| compound | space group | case | theory | shortest hydrogen-silver distance [Å] | distance from H to the nearest ideal Ag lattice site [Å] |
|---|---|---|---|---|---|
| Ag | Fm3̄m, no. 225 | interstitial H (Hᵢ), most favorable position, H 6-fold coordinated by Ag | r²SCAN | 2.10 | 2.05 |